When the reaction Ru(cod)(CO)3* → Ru(cyclo[CCH2CH2CHCHCH2CH2CH])(CO)3* + H* on Ru(0001) (cod: 1,5-cyclooctadiene) is calculated with optB88-vdW//rev-vdW-DF2 (remark: the same calculation in rev-vdW-DF2 missed its lab check), the TS energy vs. gas-phase reactant is -3.43 eV.
When the reaction Ir(EtCp)(cod)* → Ir(cyclo[C(CHCH3)CHCHCHCH])(cod)* + H* on Ir(111) precovered with 5.0 O per nm² (1.61 nm² cell, cod: 1,5-cyclooctadiene) is calculated with RPBE//rev-vdW-DF2 (remark: any barrier to entering the layer is left out), the TS energy vs. gas-phase reactant is 1.52 eV.
When N<sub>2</sub>H<sub>4</sub>* dissociation to NH<sub>2</sub>NH* + H* on NH/Mo(110) with 7.1 NH species/nm² (cell cross-section 1.12 nm^2) is calculated with r²SCAN+rVV10//rev-vdW-DF2 (remark: the same calculation in rev-vdW-DF2 missed its lab check on clean surfaces' barriers; the layer has a lower arrangement that the search missed; the layer rearranges into a higher form than its reference, and a lower one may exist; the search may have missed a lower arrangement of the layer; any barrier to entering the layer is left out), the TS energy vs. gas-phase reactant is -0.49 eV.
We ran RPBE//rev-vdW-DF2 on Rh(CH<sub>2</sub>CHCH<sub>2</sub>)<sub>3</sub>* → Rh(CH<sub>2</sub>CHCH<sub>2</sub>)<sub>2</sub>(CH<sub>2</sub>CHCH)* + H* on Rh(111) precovered with 12.7 H/nm² (cell cross-section 1.57 nm^2) (remark: any barrier to entering the layer is left out) and found that its TS energy vs. gas-phase reactant is 1.08 eV.